{"formula": "GaAl5As6", "sg": "Pmm2", "xc": "revPBE+D3(BJ)", "theoretical widest band gap in the vicinity of the Fermi level [eV]": 1.466, "theoretical HOMO-LUMO energy gap ΔEHL [eV]": 1.466}
{"formula": "C5Pb2Si3", "sg": "C2, monoclinic", "case": "neutral vacant C site (Va_C) (site 3 of 3), 30-atom cell", "xc": "DFT (PBE)", "theoretical widest band gap in the vicinity of the Fermi level [eV]": 0.646, "theoretical HOMO-LUMO energy gap ΔEHL [eV]": 0.116}
{"formula": "GaSe", "case": "free-standing 2D crystal", "xc": "HSE06 hybrid DFT", "theoretical widest band gap in the vicinity of the Fermi level [eV]": 3.067, "theoretical HOMO-LUMO energy gap ΔEHL [eV]": 3.067}
{"formula": "ordered Sn0.2Si0.8C", "sg": "Cm, monoclinic", "case": "neutral vacant C site (Va_C) (site 1 of 5), 30-atom cell", "xc": "HSE06+D3(BJ)", "remark": "doubtful: the moment doesn't fit the electron count, so bands are partly filled on this k-mesh", "theoretical widest band gap in the vicinity of the Fermi level [eV]": 1.199, "theoretical HOMO-LUMO energy gap ΔEHL [eV]": 0.000, "total spin moment ms of the cell [μ_B]": 1.5, "largest on-site spin moment [μ_B]": 0.186}